Simulation summary

Calculations on a sheet of HfSSe (+2.4% biaxial strain in its plane) with rSCAN (remark: doubtful) yield an electron affinity of 4.9 eV.

With rSCAN, we obtain for a sheet of TiSSe (on the lattice of SnSSe) (remark: doubtful) an electron affinity of 5.5 eV.

With BLYP, we obtain for a sheet of ordered W0.5Mo0.5Te2 an electron affinity of 3.3 eV.

Calculations on a sheet of WSSe with HSE06 hybrid DFT (remark: doubtful) yield an electron affinity of 3.2 eV.

With DFT (PBEsol), we obtain for a sheet of ordered Bi2S1.5Te1.5 (+1% uniaxial strain in its plane, at right angles to a shortest lattice vector) (remark: doubtful) an electron affinity of 4.4 eV.

With r2SCAN meta-GGA, we obtain for a sheet of Bi2Se2Te (+0.8% biaxial strain in its plane) an electron affinity of 4.7 eV.

With r2SCAN meta-GGA, we obtain for a sheet of InS (+1.5% uniaxial strain in its plane, at right angles to a shortest lattice vector) an electron affinity of 4.6 eV.

Calculations on a sheet of GaTe (+2.4% biaxial strain in its plane) with DFT (PBE) yield an electron affinity of 4.1 eV.